First-principles data

Crystal	Symmetry	Theory	Result	expt.
Ni(NO3)2·4H2O	#2	r2SCAN+U+rVV10	saturation magnetic polarisation J_s 0.13 T	-
NaTl2WF6	#12	r2SCAN+U	saturation magnetic polarisation J_s 0.22 T	-
Sc5CoIr4	#123	r²SCAN	saturation magnetic polarisation J_s 0.032 T; spin polarization at the Fermi level 33 %	-
K4Pu3TiSe8	#166	r2SCAN+rVV10	saturation magnetic polarisation J_s 0.41 T	-
Sr2BiCrO6	C2/m	r2SCAN+U	saturation magnetic polarisation J_s 0.27 T	-
CaCu5-type GdFe5	P6/mmm	r²SCAN	saturation magnetic polarisation J_s 0.65 T; spin polarization at the Fermi level -62 %	saturation magnetisation = 0.45 T (hexagonal, 293 K)
Co3Ni12Ir	P4/mmm	r²SCAN	saturation magnetic polarisation J_s 1.04 T; spin polarization at the Fermi level -71 %	-
Fe3NiAl4	#123	r²SCAN	saturation magnetic polarisation J_s 0.26 T; spin polarization at the Fermi level 6 %	-
KMn(CN)3	#14	r²SCAN	saturation magnetic polarisation J_s 0.19 T	-
KZr2F8	#12	r²SCAN	saturation magnetic polarisation J_s 0.084 T; spin polarization at the Fermi level 100 %	-
FeCo2	P-1	r²SCAN	saturation magnetic polarisation J_s 2.29 T; spin polarization at the Fermi level -62 %	-
NaRuP2O7	#5	r²SCAN	saturation magnetic polarisation J_s 0.095 T	-
Na3EuBr6	#146	r2SCAN+rVV10	saturation magnetic polarisation J_s 0.23 T	-
Ni2CrS4	#74	r²SCAN	saturation magnetic polarisation J_s 0.22 T; spin polarization at the Fermi level 69 %	-
Ni3Ru2Pt4	#12	r²SCAN	saturation magnetic polarisation J_s 0.45 T; spin polarization at the Fermi level 4 %	-
Co3Pt12Zn	P4/mmm	r²SCAN	saturation magnetic polarisation J_s 0.45 T; spin polarization at the Fermi level -5 %	-
K3Rh2O6	#148	r²SCAN	saturation magnetic polarisation J_s 0.20 T; spin polarization at the Fermi level -98 %	-
AcMnPtO6	P312	r²SCAN	saturation magnetic polarisation J_s 0.19 T; spin polarization at the Fermi level 100 %	-
Fr5PuO6	#12	r2SCAN+rVV10	saturation magnetic polarisation J_s 0.040 T	-
K4PbPu3O12	#229	r²SCAN	saturation magnetic polarisation J_s 0.22 T	-
La6CuTe2	#189	r2SCAN+rVV10	saturation magnetic polarisation J_s 0.022 T; spin polarization at the Fermi level -14 %	-
Rb2PuBr6	#128	r2SCAN+rVV10	saturation magnetic polarisation J_s 0.15 T	-
VCl4 (vanadium(IV) chloride)	#2	r2SCAN+U+rVV10	saturation magnetic polarisation J_s 0.083 T	-
KVCl4	#141	r2SCAN+U+rVV10	saturation magnetic polarisation J_s 0.12 T	-